Simulation summary

Formula	Space group	Theory	Average first-shell bond length around the As site [Å]
MnAsTe3	C2/m	rev-vdW-DF2	2.544
As4OSe4Te	Cm	PBE+D3(BJ)	2.626
ordered As2S1.5Te1.5	C2/m	r²SCAN+rVV10	2.670
AlBAs2	C2/m	rev-vdW-DF2	2.061
Y2In3BAs6	Cm	GGA-PBE	2.666